Relaxed structures from a DFT study of Be on Al's site in GaAl7N8 (Cm)

They can include metastable forms and reference structures, such as a clean host or a free molecule. Learned potentials proposed many of the starting structures, and made any amorphous part.

A periodic cell (Al27BeGa4N32, charge +1, net moment 2 μB), relaxed in HSE06 with forces of up to 0.15 eV/Å left:
64
Lattice="-5.0094 -6.2314 -5.3961 5.0094 -6.2314 5.3961 -5.0098 -6.2314 5.3975" pbc="T T T"
Al -5.008 -7.74 -2.688
N -4.388 -9.323 -1.842
Al -2.492 -9.34 -1.809
N -4.417 -6.16 -1.834
Al -2.501 -6.221 -1.805
Al -2.481 -3.114 -1.801
N -6.911 -12.458 0.003
Ga -0.011 -12.455 -0.005
Al -0.01 -9.356 0.002
N -6.967 -9.345 0.001
Ga -5.015 -9.332 -0.011
N -1.901 -9.343 -0.003
N -1.951 -6.227 -0.002
Ga -0.015 -6.23 -0.01
N -1.901 -3.109 0.002
Al -7.47 -10.909 0.923
N -4.405 -10.929 0.906
Al -2.519 -10.897 0.852
Al -2.506 -7.79 0.91
N 0.622 -7.829 0.924
N -4.399 -7.739 0.907
Al -2.501 -4.663 0.913
N 0.618 -4.638 0.921
N 0.629 -1.566 0.926
N 0.624 -10.865 1.038
N -6.902 -14.009 2.706
Al -5.003 -14.03 2.692
N -1.896 -14.028 2.703
N -6.882 -10.902 2.709
Al -4.987 -10.901 2.7
N -2.144 -10.897 2.703
Be 0.426 -10.899 2.726
Al -5.009 -7.77 2.692
N -1.895 -7.784 2.702
Al 0.007 -7.833 2.705
N -1.894 -4.667 2.703
Al 0.004 -4.667 2.707
N 0.624 -9.418 3.517
N -4.418 -15.585 3.61
Al -2.512 -15.585 3.593
N -4.387 -12.47 3.563
Al -2.492 -12.508 3.628
N -4.422 -9.327 3.596
Al -2.524 -9.29 3.624
N -4.384 -6.214 3.578
Al -2.481 -6.221 3.596
N 0.592 -6.245 3.588
Al 2.496 -6.229 3.58
N -1.899 -12.462 5.407
Al 0.009 -12.43 5.366
Ga 0.01 -9.372 5.355
Al -5.016 -9.34 5.387
N -1.944 -9.34 5.4
Al 0.008 -6.242 5.389
N 3.068 -6.224 5.388
Al -2.49 -14.018 6.311
Al -2.494 -10.903 6.304
N 0.618 -10.928 6.32
Al -2.478 -7.781 6.309
N 0.615 -7.772 6.304
Al 2.505 -7.791 6.306
N -1.896 -14.014 8.101
N -1.902 -10.902 8.099
Al -0.002 -10.9 8.091

A periodic cell (Al27BeGa4N32, charge +1, net moment 2 μB), relaxed in DD-RSH-CAM with forces of up to 0.13 eV/Å left:
64
Lattice="-5.0094 -6.2314 -5.3961 5.0094 -6.2314 5.3961 -5.0098 -6.2314 5.3975" pbc="T T T"
Al -5.03 -7.841 -2.733
N -4.38 -9.349 -1.836
Al -2.483 -9.344 -1.809
Al -2.418 -6.235 -1.799
Al -2.454 -3.104 -1.788
N -4.34 -6.397 -1.704
Ga -0.005 -12.453 0.027
N -6.965 -9.345 0.001
Ga -5.015 -9.336 -0.005
N -1.903 -9.341 -0.001
N -1.946 -6.229 0.007
Ga 0.007 -6.227 0.011
N -1.904 -3.113 0.009
Al 0.002 -3.116 0.008
Al -2.523 -10.9 0.841
Al -7.48 -10.911 0.893
N -4.411 -10.933 0.912
N -4.394 -7.76 0.933
Al -2.501 -7.788 0.911
N 0.615 -7.818 0.924
Al -2.502 -4.668 0.911
N 0.614 -4.637 0.924
N 0.617 -1.586 0.916
N 0.619 -10.856 0.963
Be 0.455 -10.52 2.483
N -6.894 -14.019 2.698
Al -4.998 -14.034 2.685
N -1.905 -14.028 2.699
N -6.913 -10.903 2.701
Al -4.993 -10.902 2.698
N -2.151 -10.901 2.701
Al -5.008 -7.771 2.713
N -1.899 -7.787 2.707
Al -0.002 -7.78 2.696
N -1.895 -4.666 2.702
Al 0.005 -4.679 2.703
N 0.632 -9.367 3.528
N -4.415 -15.58 3.603
Al -2.515 -15.588 3.596
N -4.403 -12.469 3.558
Al -2.513 -12.517 3.627
N -4.433 -9.337 3.601
Al -2.537 -9.292 3.627
N -4.384 -6.22 3.582
Al -2.488 -6.22 3.596
N 0.597 -6.236 3.598
Al 2.502 -6.229 3.586
Al -5.007 -15.564 5.398
N -1.907 -12.46 5.405
Ga -0.003 -9.369 5.375
N -1.952 -9.343 5.397
N -1.905 -6.234 5.4
Al 0.003 -6.24 5.393
N 3.057 -6.229 5.391
Al -0.016 -12.454 5.465
Al -2.503 -14.022 6.31
Al -2.506 -10.899 6.308
N 0.614 -10.93 6.325
Al -2.498 -7.785 6.306
N 0.61 -7.771 6.298
Al 2.498 -7.788 6.294
N -1.896 -14.015 8.1
N -1.897 -10.906 8.098
Al 0.003 -10.904 8.107
